DFT results

[TASK] oxygen-vacancy–hydrogen complex near the interface of an amorphous HfO2 film on amorphous InGa3Zn2O8, d_int = 5.8 Å (in a-HfO2, from interface #1) (remark: one site in one model; the passivant doesn't stay bonded at the defect; the same calculation in HSE06 missed its lab check): +3/+1 CTL referenced to the VBM of amorphous InGa3Zn2O8 = 2.59 eV
[HISS] interstitial O near the interface of amorphous Al2O3 on amorphous InGa3Zn2O8, 2.9 Å into the amorphous Al2O3 from interface 2, bonded to 4 Al at charge +2, bonded to 3 Al at charge -2 (remark: one site in one model; the same calculation in HSE06 missed its lab check): 0/-2 CTL referenced to the VBM of amorphous InGa3Zn2O8 = 2.51 eV